{"compound": "single molybdenum adatom on Ru(0001) whose surface layer is a quarter Mg", "method": "transition-state theory on RPBE with PBEsol's prefactor", "remark": "not checked against measurements; the added element's arrangement is assumed", "surface-diffusion hop rate per path, lowest-barrier direction, 25 °C [s⁻¹]": 1.2e-26, "surface-diffusion hop rate per path, lowest-barrier direction, 100 °C [s⁻¹]": 6.8e-19}